With r2SCAN+U+rVV10, we obtain for Cu3RbO4 in P4/mmm, tetragonal a ΔEf of -0.90 eV atom⁻¹.
With r2SCAN+rVV10, we obtain for Sc3CsS4 in R-3m, rhombohedral a ΔEf of -2.08 eV atom⁻¹.
With r²SCAN, we obtain for Nd16O25 in R3, rhombohedral a ΔEf of -3.49 eV atom⁻¹.
Calculations on Ni2O3 in R-3c, rhombohedral with r²SCAN yield a ΔEf of -1.07 eV atom⁻¹. When Ni2O3 (phase not stated) is measured, the formation enthalpy is -489.5 kJ/mol.
With r²SCAN, we obtain for Tl3Nd3WO12 in R3 a ΔEf of -2.30 eV atom⁻¹.
With HSEsol, we obtain for Dy15AsO24 in R3, rhombohedral a ΔEf of -3.62 eV atom⁻¹.
Calculations on D023-Ga3Zr in I4/mmm, tetragonal with r²SCAN yield a ΔEf of -0.52 eV atom⁻¹.
Calculations on KV6Si8O24 in C2/m with r²SCAN yield a ΔEf of -2.80 eV atom⁻¹.
With r2SCAN+D4, we obtain for BN in P-62c, hexagonal a ΔEf of -1.40 eV atom⁻¹. Measurements on BN (hexagonal (graphite-like), P63/mmc) find a formation enthalpy of -254 kJ/mol.
Calculations on Au4Pt5Pd3 in Pmmm, orthorhombic with r²SCAN yield a ΔEf of -0.04 eV atom⁻¹.
Calculations on Zr5Si3N in P63/mcm, hexagonal with r²SCAN yield a ΔEf of -1.17 eV atom⁻¹.
Calculations on Han blue (CuBaSi4O10) with r2SCAN+U yield a ΔEf of -2.91 eV atom⁻¹.